{"formula": "HF-mediated Si–Ge bond scission in the SiGe model cluster Si(GeH3)2F-GeH3 in water", "case": "3 additional explicit water molecules, 1 M etchant, associative mechanism", "xc": "ωB97M-V/C-PCM//B3LYP-D4", "remark": "this method missed its lab check; ωB97M-V's barriers for Ge and SiGe are far above those from measured etch rates", "ΔG‡ at 25 °C (maximum rise in G from the reactants or any prior minimum) [kJ/mol]": 92.3, "base-10 logarithm of the per-bond Eyring rate in s⁻¹ at 25 °C and an etchant concentration of 1 mol L⁻¹": -3.4}
{"formula": "Ge-Ge bond cleavage in Ge(GeH3)F2-GeH3 (a cluster model of germanium) by HF2⁻ in aqueous solution", "case": "3 additional explicit water molecules, 1 M etchant, associative mechanism", "xc": "PBE0-D3(BJ)/SMD//B3LYP-D4", "remark": "this method missed its lab check; the vibrations don't confirm a saddle; B3LYP-D4 and ωB97M-V disagree, so the saddle may be misplaced; ωB97M-V's barriers for Ge and SiGe are far above those from measured etch rates", "ΔG‡ at 25 °C (maximum rise in G from the reactants or any prior minimum) [kJ/mol]": 138.9, "base-10 logarithm of the per-bond Eyring rate in s⁻¹ at 25 °C and an etchant concentration of 1 mol L⁻¹": -11.5}
{"formula": "the aqueous oxidation of the In-P bond of In(OH)2(H2O)-PH2 (a cluster model of InP) by HO2⁻", "case": "3 further explicit waters, etchant at 1 mol/L, multistep oxidation", "xc": "r2SCAN-D4/SMD//B3LYP-D4", "remark": "this method missed its lab check; B3LYP-D4 and ωB97M-V disagree, so the saddle may be misplaced; the metal has fewer neighbors than in many solids, so may react far more easily than its film; the metal may hold too few waters; ωB97M-V's barriers on metals are below measured ones", "ΔG‡ at 25 °C (maximum rise in G from the reactants or any prior minimum) [kJ/mol]": 64.4, "base-10 logarithm of the per-bond Eyring rate in s⁻¹ at 25 °C and an etchant concentration of 1 mol L⁻¹": 1.5}
{"formula": "Si–N bond-breaking reaction between OH⁻ and a cluster mimicking silicon nitride (Si(OH)3-N(SiH3)2) under aqueous conditions", "case": "3 additional explicit water molecules, 1 M etchant, associative mechanism", "xc": "DLPNO-CCSD(T)/CBS//B3LYP-D4 plus ωB97M-V/SMD solvation", "remark": "this method missed its lab check; ωB97M-V's Si-N barriers are far below those from measured etch rates", "ΔG‡ at 25 °C (maximum rise in G from the reactants or any prior minimum) [kJ/mol]": 69.8, "base-10 logarithm of the per-bond Eyring rate in s⁻¹ at 25 °C and an etchant concentration of 1 mol L⁻¹": 0.6}